Computed values

According to ωB97M-V/SMD//B3LYP-D4 with 12 explicit outer waters, the aqueous equilibrium [Sn(H2O)6]⁴⁺ + F⁻ ⇌ [SnF(H2O)5]³⁺ + H2O (remark: this method missed its lab check; the method's mean absolute error on like measurements is 1.8 log units) has a log₁₀ K<sub>bind</sub> (25 °C) of 10.9 and a Δ<sub>r</sub>G° at 25 °C of -62.2 kJ mol⁻¹. At the B2GP-PLYP-D3(BJ)//ωB97X-D3(BJ) level, gaseous SiHFClBr (name: bromochlorofluorosilane) (remark: not checked against measurements) shows an adiabatic electron affinity of 0.46 eV and a VDE (anion) of 2.62 eV. At the PBE0-D3(BJ)//ωB97X-D3(BJ) level, the electron-impact fragmentation of Co(CO)<sub>2</sub>(NO)(N<sub>2</sub>) gas into the anion Co(CO)<sub>2</sub>(NO)⁻ and the cation N<sub>2</sub>⁺ (remark: not checked against measurements) shows a 0 K thermochemical threshold energy of 14.54 eV. According to LAK on r2SCAN geometries, an In atom (bonded to 5 O at 2.07 to 2.18 Å) in amorphous InGaZnO4 (defect-free, quenched sample 7) (remark: such values missed their lab check, which had only other elements; a learned potential made the glass) has a ¹¹⁵In quadrupolar coupling constant C_Q of 167 MHz. According to r2SCAN+rVV10, the reaction B-N + H2 → B-H + H-N of one molecule with one B-N bond in amorphous SiBCN with 8 at.% H (Si<sub>28</sub>B<sub>24</sub>N<sub>54</sub>C<sub>8</sub>H<sub>10</sub> model) (at one 1.46 Å bond selected for its low-energy transition state, attacked B coordinated to 1 N and 2 C, leaving N to 1 B and 2 Si at 98° and 130° to that bond) (remark: the glass is a bond-switching model; this glass's gap and easiest reactions may be those of defects) has a ZPE correction to the energy of the reactant complex (relative to the isolated molecule and pristine glass) of 0.04 eV. At the HSE06 ΔSCF on r2SCAN+rVV10 geometries level, a surface O atom (bonded to Si, and to O of the adsorbate; accepting an H bond from O; 2.0 Å below the adsorbate-free surface's top heavy atom) beside adsorbed atomic O on am-SiO<sub>2</sub> with a surface OH concentration of 4.1 per nm² (areal coverage of 0.69 per square nanometer) (remark: its lab check passed, but had no case like this; one small patch, and a learned potential made the glass; the surface is metastable, as it has a lower form; a bond of the surface opens; less sure, as electrons probably drifted into a level that the hole pulls down) shows an O 1s core-level binding energy (CLBE, from the surface's pre-adsorption vacuum level, aligned to one measured peak) of 539.58 eV and a XPS chemical shift of O 1s from the substrate component of 1.41 eV. According to DFT-r2SCAN, a Ga atom (bonded to 4 O; 3.86 Å from the defect) at an O vacancy holding one H (charge +1; as H on metal; the missing O was bonded to 2 In and 2 Ga; nearest metals In at 2.0 Å, Ga at 2.3 Å, In at 2.3 Å, Ga at 2.4 Å and In at 2.9 Å) in amorphous In-Ga-Zn-O (In:Ga:Zn = 3:2:1) (remark: such values missed their lab check; a learned potential made the glass; the sign means little, as η is near 1) has a ⁷¹Ga QCC (C_Q) of -15.0 MHz and an asymmetry parameter of the nuclear quadrupole interaction of 0.96. According to PBEsol on r2SCAN geometries, Li dissolved in WN in Pm-3m, No. 221 (chemical potentials bounded by the elemental phases or spontaneous vacancy formation, competing compounds not considered) (remark: not checked against measurements) has an activation energy for interstitial diffusion at equilibrium under W-rich conditions, referenced to the most stable site of 7.18 eV and an activation energy for interstitial diffusion at equilibrium under N-rich conditions, referenced to the most stable site of 7.18 eV. According to r2SCAN-D4//ωB97X-D3(BJ), the gas-phase dissociative ionization e⁻ + TiCl4(PMe3) → TiCl3(PMe3)⁺ + Cl + 2 e⁻ (remark: not checked against measurements) has a 0 K thermochemical threshold energy of 10.14 eV. At the r2SCAN+rVV10 level, an N atom (in C4H12N2Sn; bonded to 2 C and Sn) of reacted Sn(NMe2)4 (split into C4H12N2Sn (on Mo) and 2 × C2H6N (on Mo)) on bare Mo(110) slab (areal coverage of 0.89 per square nanometer) (remark: other products may be lower) shows a d<sub>min</sub>(N–C) of 1.44 Å, a longest N–C bond length of 1.45 Å, a length of the N–Sn bond of 2.07 Å and a z − z(top heavy atom of the adsorbate-free surface) of 4.3 Å. According to r2SCAN+rVV10, the removal of one surface atom as Ta(g) on initially bare cubic TaN(100), after replacing 7.8 N per nm² by O (0.77 nm^2 surface supercell) (remark: not checked against measurements; a rebuilt layer, which a real surface needn't reach; an upper bound; the starting surface has a lower form) has an energy required for removal at the least strongly held site found, any ligands being taken from the surface of 12.28 eV. At the RPBE level, H in an interstitial site of the (101) symmetric tilt grain boundary about [010] in θ-CuAl<sub>2</sub> (0.92 nm² per solute atom) (remark: not checked against measurements; a lower structure of the clean boundary exists) shows a Rice-Wang change in cleavage work per impurity atom (negative when embrittling), impurity at its minimum-energy site on either cleaved surface of -0.59 eV. According to a mean-field microkinetic model on r2SCAN+rVV10//rev-vdW-DF2 (worse than guessing on published processes), a thermal ALD recipe for IrSi (pulse order: Ir(acetylacetonate)3, SiH<sub>3</sub>CH<sub>3</sub>) on IrSi(011) with Si surface termination (b < a < c cell) (doses: 10 Pa for 2 s then 100 Pa for 10 s, with 5 s purges, acac: acetylacetonate) (remark: this model missed its lab check; growth from the precursor alone may be false; the model has no sink for the precursor's carbon, so any that stays limits growth; no growth of IrSi, with solid C favoured; that may be false, as this functional puts deposition too far uphill) has a net per-cycle Ir growth at 200 °C of 0.00 atoms/nm² and a net per-cycle Si growth at 200 °C of 0.00 atoms/nm². According to r2SCAN-D4//ωB97X-D3(BJ), the gas-phase ligand exchange MoO2Br2 + AlH3 → MoH(O)2Br + AlH2Br (remark: not checked against measurements) has a ΔH of reaction at 298 K of -20.4 kJ mol⁻¹. According to CCSD(T) with measured sublimation enthalpies and rev-vdW-DF2's formation energy of the solid, the reaction Ti(CH3)2Cp2(g) + 3 Al(C2H5)3(g) → Al3Ti(s) + 12/5 CpH(g) + 9 C2H4(g) + 53/10 H2(g) has a ΔH<sub>r</sub> at 298 K of 8.17 eV. At the r2SCAN+rVV10 level, an adsorbed Rh monomer on the clean (0001) surface of beta-Si<sub>3</sub>N<sub>4</sub> (remark: the surface is metastable, as it has a lower form) shows a shortest distance to an N atom at the most stable adsorption site of 2.05 Å, an adatom height at the lowest-energy site, relative to the outermost atom of the clean surface of 0.30 Å, a net atomic charge from Bader analysis at the most stable site of 0.24 e and an adatom local spin magnetic moment, magnitude, by Hirshfeld analysis at the energetically most favourable site of 0.88 Bohr magnetons. At the DFT-PBEsol level, F at the Σ9 (221)[1-10] symmetric tilt grain boundary in fcc Cu (one solute atom per 0.77 nm²) (remark: the same calculation in r2SCAN missed its lab check) shows an E<sub>seg</sub> at the most favorable segregation site, relative to a substitutional site in bulk Cu (negative if bound) of -0.71 eV. At the RPBE//r2SCAN+rVV10 level, the etch step (*Si)2(*SiI)SiI + I(g) → (*Si)2SiI2 + *SiI• (I• breaking the Si-Si dimer bond) on Si(100)-(2×1), with one I on each dimer atom (1.18 nm² cell) (remark: r2SCAN+rVV10 missed its lab check on barriers; a higher saddle may lie on the way; a ligand bridges two atoms, which the equation doesn't show; includes the strain of a crowded layer; its electronic state is in doubt; semilocal DFT tends to lower or remove radicals' barriers; the saddle may be that of another motion) shows a reverse barrier of 0.07 eV. According to rev-vdW-DF2, an adlayer of Cp on Ni/Si-terminated NiSi(111) (1.54 nm² cell) (remark: the surface itself rearranges; lies above a mixture of thinner and denser layers in rev-vdW-DF2) has an electron work function at a surface coverage of 3.2 nm⁻² of 3.91 eV and a mean Bader partial charge summed over each adsorbate, at 3.2 adsorbates per square nanometer of -1.34 e. At the LAK on r2SCAN geometries level, an O atom (neighbours Ga at 1.88 Å (which has 3 O), Ga at 1.88 Å (4 O), Zn at 1.96 Å (4 O); 2.75 Å from the defect) at an O vacancy (charge +1; the missing O was bonded to 3 In and 1 Ga; nearest metals Ga at 1.8 Å, In at 2.4 Å, In at 2.5 Å, In at 2.6 Å and Zn at 3.0 Å) in amorphous In-Ga-Zn-O (In:Ga:Zn = 1:3:2) (remark: not checked against measurements; a learned potential made the glass; this form is never the stable one in HSE06) shows an oxygen-17 isotropic hyperfine coupling (HFC) of -72.4 MHz, a ¹⁷O hyperfine principal value (smallest in magnitude) of -63.0 MHz, an intermediate-magnitude principal value of the ¹⁷O hyperfine tensor of -63.2 MHz and an oxygen-17 principal hyperfine parameter A of largest magnitude of -91.2 MHz. At the rev-vdW-DF2 level, CC(CF<sub>3</sub>)O* dissociation into CF<sub>3</sub>CO* and C* on Ir(211) shows a d<sub>TS</sub>(C–C) of the breaking bond of 2.24 Å, a TS imaginary mode frequency with a frozen slab (absolute value) of 290 cm^-1, a Bader charge on the adsorbate in the transition state (net) of -0.87 e and a ZPE difference between transition state and initial state of -0.05 eV. According to ωB97X-D3(BJ), gaseous TaCl3(OEt) (name: trichloro(ethoxo)tantalum) has a zero-point vibrational energy (ZPVE) of 2.028 eV. According to r2SCAN-D4//ωB97X-D3(BJ), the gas-phase dissociation MoCl2(PMe3) → MoCl2 + PMe3 (remark: not checked against measurements) has a bond dissociation energy (BDE) at 0 K of 1.80 eV. At the rev-vdW-DF2//r2SCAN+rVV10 level, the clean Ni(111) surface after uptake of 9.6 Cl atoms/nm² (0.62 nm^2 surface supercell) (remark: r2SCAN+rVV10 missed its lab check on level shifts) shows a work function of 5.57 eV and a work function change upon surface modification of 0.23 eV.